{"formula": "α-RuP4", "case": "substitutional Ge on the P site (next to 3 P and 1 Ru), 1 out of 24", "xc": "HSE06", "calculated maximum bandgap in the neighbourhood of the Fermi energy [eV]": 1.064, "calculated ε(lowest unoccupied) − ε(highest occupied) [eV]": 0.000, "experiment": "undoped RuP4 (r, CdP4 type, P21/c): band gap = 0.38 eV (powder, 300 to 500 K, thermal gap, twice the resistivity activation energy, resistivity vs temperature)"}
{"formula": "Ge2As2Te5", "sg": "P-3m1", "case": "Sb substituting for As, 1 in 8", "xc": "r²SCANh", "calculated maximum bandgap in the neighbourhood of the Fermi energy [eV]": 0.604, "calculated ε(lowest unoccupied) − ε(highest occupied) [eV]": 0.604}